Simulation summary

RuCuAl4 [P21/m], +3% uniaxial strain along [001]; r2SCAN; calculated band gap Eg 0.00 eV
cubic MoCoNi2 [F-43m]; PBEsol; ρ_calc 9.808 g/cm^3; average nearest-neighbor distance 2.465 Å; length of lattice vector a 5.692 Å; average distance from the Mo site to its 8 nearest neighbors 2.465 Å
L11 PtCu; PBE; average volume per atom 14.0 Å3/atom
rhombohedral BaHgTe2 [R-3m]; PBEsol; length of lattice vector a 4.670 Å; c lattice constant 21.99 Å; ρ_calc 7.112 g/cm^3; average nearest-neighbor distance 3.187 Å
rutile zinc difluoride; GW (G₀W₀@PBE); calculated Eg^dir 6.722 eV [observed: band gap = 7.0 eV]
cubic Zn4Te3Se [P-43m]; PET-OMat-S+D3(BJ) (machine-learned potential); average volume per atom 26.8 Å3/atom
SnSb2S2Te2, 2D sheet, ε_biax = +1% in plane; rSCAN (remark: doubtful: the k-points may have missed a band edge, or a crossing of bands); valence band maximum below the vacuum level 5.42 eV
hexagonal AlB3N4 [P-6m2]; MACE-MPA-0 (machine-learned potential) (remark: doubtful: it includes the strain energy of another functional's geometry); formation enthalpy -0.64 eV per atom
rhombohedral InAlO3 [R32], (0001) plane strained biaxially by -3%; PBEsol; average volume per atom 10.2 Å3/atom
Mg2PdZn [P4/mmm], +1% uniaxial strain along [001]; revTPSS; average volume per atom 16.4 Å3/atom
orthorhombic CsBaBr3 [Pnma], with the lattice vectors of CsPbBr3; HSE06@PBE; calculated band gap Eg 5.47 eV
tetragonal Li2MgZrO4 [I-4m2]; PBE0; calculated band gap Eg 5.47 eV